We ran PBE on AuLi<sub>3</sub>Se<sub>2</sub> (Cmme) and found that its electron effective mass is 0.43 mₑ. We ran PBE on NaHTa<sub>2</sub>O<sub>6</sub> (R3) (remark: doubtful) and found that its electron effective mass is 1.96 mₑ. When GeSiO<sub>4</sub> (C222<sub>1</sub>) (+2% [001] uniaxial strain, lateral dimensions fixed) is calculated with PBE, the electron effective mass is 0.53 mₑ. We ran PBEsol on Pb<sub>2</sub>SnTiO<sub>6</sub> (R3m) and found that its electron effective mass is 0.85 mₑ. We ran LDA on scandium aluminate (Cm) (remark: doubtful: the differences between the cells may be largely numerical noise or rounding) and found that its electron effective mass is 1.59 mₑ. We ran r2SCAN+rVV10 on CaSrTi2O6 (Pmm2) (on the lattice of CaSrHf2O6) (remark: doubtful) and found that its electron effective mass is 0.90 mₑ. We ran LDA on Pb<sub>2</sub>ScTaS<sub>6</sub> (Pmma) and found that its electron effective mass is 0.39 mₑ. We ran PBE on TiSi2C3 (P3m1) and found that its electron effective mass is 0.73 mₑ.